| Compound | Case | Theory | Remark | Thermochemical threshold energy at 0 K [eV] |
|---|---|---|---|---|
| gas-phase dissociative electron attachment e⁻ + SiH3(hmds) → SiH3⁻ + hmds | hmds: bis(trimethylsilyl)amido | ωB97M-V//ωB97X-D3(BJ) | not checked against measurements | 3.18 |
| gas-phase dissociative ionization e⁻ + MoCpMe → MoCp + CH3⁺ + 2 e⁻ | - | B2GP-PLYP-D3(BJ)//ωB97X-D3(BJ) | not checked against measurements | 12.94 |
| the gas-phase dissociative ionization e⁻ + SiF2(NEt2) → SiF(NEt2)⁺ + F + 2 e⁻ | - | PBE0-D3(BJ)//ωB97X-D3(BJ) | not checked against measurements | 12.94 |
| the gas-phase dissociative ionization e⁻ + SnH2(NH2)2 → SnH2(NH2)⁺ + NH2 + 2 e⁻ | - | ωB97M-V//ωB97X-D3(BJ) | not checked against measurements | 10.03 |